Computed values

1. NbReS₂Te₂ (Pmn2₁): rev-vdW-DF2 N(E) within ~0.4 eV of EF 0.386 states/eV per atom
2. ZrCo6Ge3Si3 (P-6m2), +0.8% uniaxial strain along [1-100]: AM05 N(E) within ~0.4 eV of EF 0.702 states/eV per atom
3. HfReS₂Se₂ (P3m1): PBE N(E) within ~0.4 eV of EF 0.432 states/eV per atom
4. SrEuRu₄Al₆ (P6/mmm): PBEsol N(E) within ~0.4 eV of EF 0.986 states/eV per atom, degree of spin polarisation around EF 34.49 %, largest on-site spin moment 6.492 μB
5. Ti₁₂In₂TlSn (P6̄m2), +0.75% strain applied along the [0001] axis: r2SCAN+SOC N(E) within ~0.4 eV of EF 1.046 states/eV per atom
6. Fe₂PtNi₉ (P4/mmm): PBE N(E) within ~0.4 eV of EF 1.092 states/eV per atom, degree of spin polarisation around EF -54.36 %, largest on-site spin moment 2.894 μB
7. AsAl3B2N6 (P3m1): LDA (remark: doubtful) N(E) within ~0.4 eV of EF 0.240 states/eV per atom
8. Rh₅B₄ (P6₃/mmc), biaxial ε∥ = +1.2%, (101̄0) plane: PBEsol (remark: doubtful) N(E) within ~0.4 eV of EF 0.329 states/eV per atom
9. Sn₂S₂SeTe (P3m1), -1.5% strain applied along the [0001] axis: r2SCAN+D3(BJ) N(E) within ~0.4 eV of EF 0.216 states/eV per atom
10. MnFe₆Co (P4/mmm), P4/mmm-type order, 100% pairs of dissimilar atoms: revPBE N(E) within ~0.4 eV of EF 0.902 states/eV per atom, degree of spin polarisation around EF 29.96 %, largest on-site spin moment 2.411 μB
11. Ga6N3P2As (P3m1), +2.4% biaxial strain in the (0001) plane: LDA N(E) within ~0.4 eV of EF 0.069 states/eV per atom
12. NbWS4 (P-3m1): PBEsol (remark: doubtful) N(E) within ~0.4 eV of EF 0.351 states/eV per atom